DFT results

compound & system & method & remark & result \\
\hline
interstitial Cl in amorphous In-Ga-Zn oxide (In:Ga:Zn = 2:1:2) & charge -1, as a chloride ion, with Cl bonded to Zn at 2.57 Å, Ga at 2.60 Å, Zn at 2.63 Å, In at 2.66 Å, In at 2.98 Å & DFT-r2SCAN & a learned potential made the glass & wavenumber of the highest harmonic normal mode of the defect in a frozen host 256 cm-1; Bader charge on that Cl atom -0.70 e \\
a-In-Ga-O (In:Ga = 1:5) containing an O_i defect & charge -2, as an oxide ion, with O bonded to Ga at 1.85 Å, In at 2.10 Å, In at 2.11 Å & DFT-r2SCAN & a learned potential made the glass & wavenumber of the highest harmonic normal mode of the defect in a frozen host 650 cm-1; Bader charge on that O atom -1.30 e \\